DFT results

## Cd$_{2}$MgS$_{3}$ (Cm), neutral V$_{S}$ (site 1 of 6), 36-atom cell
r²SCAN results
mean outward shift of the defect site's first shell of neighbours: -0.199 Å
largest shift of a host atom: 0.848 Å

## In3Au3PdSn2 (P3m1), neutral In vacancy (6-fold site), 36-atom cell
r²SCAN results
mean outward shift of the defect site's first shell of neighbours: -0.373 Å
largest shift of a host atom: 1.954 Å

## Al$_{2}$ScSi (I$\bar{4}$m2), neutral Al$_{Si}$, 36-atom cell
r²SCAN results
mean outward shift of the defect site's first shell of neighbours: -0.001 Å
largest shift of a host atom: 0.078 Å

## C$_{2}$InSZr$_{4}$ (P$\bar{6}$m2), neutral V$_{C}$, 32-atom cell
r²SCAN results
mean outward shift of the defect site's first shell of neighbours: 0.086 Å
largest shift of a host atom: 0.091 Å